RPBE run on ordered PdGe₀.₅Si₀.₅(100) slab (P2₁), 4.9 Å thin film finished: work function = 4.38 eV
GGA-PBEsol run on rock salt ZrN (Fm3̄m), neutral interstitial B atom (Bᵢ), periodic cell with 32 atoms finished: density of states within about 0.4 eV of the Fermi level = 0.287 states/eV per atom
GGA-PBE run on Cd4S3Se (Pmm2), Mn substituting for Cd (next to 4 S), 1 in 16 finished: substitution energy = 0.21 eV
HSEsol run on W₂Mo₂SSe₇ (P3m1), Nb at the W position (Nb_{W}) (site 2 of 2), 1-in-6 replacement (remark: doubtful) finished: net spin moment of the cell = 0.500 μB, largest spin moment on one atom = 0.139 μB
GGA-PBE run on In₂GaAl₂As₅(112̄0) slab (R3m), 6.3 Å thin film finished: electron affinity = 4.66 eV
LDA run on Ga₃P₂As (I4̄m2), neutral Ga-site vacancy (V_{Ga}) (next to 4 P), periodic cell with 30 atoms (remark: doubtful: the moment doesn't fit the electron count, so bands are partly filled on this k-mesh) finished: calculated widest gap near the Fermi level = 1.083 eV, calculated gap between filled and empty levels = 0.000 eV
r²SCAN run on TaSe₂ (C2/m) finished: density of states within about 0.2 eV of the Fermi level = 0.394 states/eV per atom
WC run on FeCo₅ (Cm) finished: density of states within about 0.4 eV of the Fermi level = 1.022 states/eV per atom, spin polarisation near the Fermi level = -47.03 %, largest spin moment on one atom = 2.457 μB
GGA-PBE run on ordered AlP₀.₅Sb₀.₅ (R3m) finished: volume = 25.3 Å³ per atom
GGA-PBEsol run on MgMo4Al (C2/m), neutral Mo-on-Mg antisite, 36-atom cell finished: density of states within about 0.4 eV of the Fermi level = 0.760 states/eV per atom
GGA-PBE run on AuInSn (P3m1) finished: density of states within about 0.2 eV of the Fermi level = 0.464 states/eV per atom
GGA-PBEsol run on TiTa₂Si₆(001) slab (C222), 13.1 Å thin film finished: work function = 4.19 eV